Calculated properties

triclinic double perovskite strontium magnesium molybdate
functional: PET-OMAD-S (machine-learned potential)
remark: without LO-TO splitting
highest zone-center phonon frequency: 809 cm-1

trigonal SnSi3Ge4 (space group #156)
functional: DFT (PBEsol)
remark: without LO-TO splitting
highest zone-center phonon frequency: 447 cm-1

orthorhombic InGa2AlSb4 (space group #38)
functional: MACE-MPA-0 (machine-learned potential)
remark: without LO-TO splitting
highest zone-center phonon frequency: 283 cm-1

ZrTe2 (space group R-3m), -0.5% biaxial strain in the (0001) plane
functional: DFT (LDA)
remark: without LO-TO splitting
highest zone-center phonon frequency: 218 cm-1

monoclinic PbSi3O8 (space group #10)
functional: DFT (r2SCAN)
remark: without LO-TO splitting
highest zone-center phonon frequency: 925 cm-1

tetragonal silver cadmium iodide (space group #121), +2.4% biaxial strain parallel to (100), zero out-of-plane strain
functional: PET-OMat-S (machine-learned potential)
remark: without LO-TO splitting
highest zone-center phonon frequency: 128 cm-1

orthorhombic Ti3Ga5 (space group #47)
functional: DFT (PBEsol)
remark: without LO-TO splitting
highest zone-center phonon frequency: 305 cm-1

orthorhombic CdBe2S2Se (space group #44), uniaxial [100] strain of -0.8%
functional: DFT (r2SCAN)
remark: without LO-TO splitting
highest zone-center phonon frequency: 560 cm-1

orthorhombic BaPb2S3 (space group #71)
functional: DFT (PBEsol)
remark: without LO-TO splitting
highest zone-center phonon frequency: 223 cm-1

cubic MgZrNi2 (space group #225), shear strain of +0.75% between the [001] and [110] directions
functional: DFT (PBEsol)
remark: without LO-TO splitting
highest zone-center phonon frequency: 303 cm-1

cubic AgSn2 (space group #225), biaxially strained by +0.8% in the (111) plane
functional: DFT (r2SCAN)
remark: without LO-TO splitting
highest zone-center phonon frequency: 117 cm-1

tetragonal FeRh2In (space group #123), uniaxial [100] strain of -4.5%
functional: DFT (r2SCAN)
remark: without LO-TO splitting
highest zone-center phonon frequency: 239 cm-1

SrLiSF (space group P4/nmm)
functional: PET-MAD-S 1.6 (machine-learned potential)
remark: without LO-TO splitting
highest zone-center phonon frequency: 471 cm-1

monoclinic Nb10SnPb (space group #12), uniaxial [100] strain of -2.25%, laterally clamped
functional: PET-OMAD-S (machine-learned potential)
remark: without LO-TO splitting
highest zone-center phonon frequency: 248 cm-1

rhombohedral Nb2NiAl3 (space group #166)
functional: DFT (PBEsol)
remark: without LO-TO splitting
highest zone-center phonon frequency: 538 cm-1

HfPb2GeO8 (space group Imm2)
functional: DFT (PBEsol)
remark: without LO-TO splitting
highest zone-center phonon frequency: 727 cm-1